DFT results

HSE06 run on barium indium oxide (Ba2In2O5) in Ima2, Ti_In (4-fold site), 1 in 8 (remark: doubtful: it includes the strain energy of another functional's geometry) finished: energy of substitution = -4.36 eV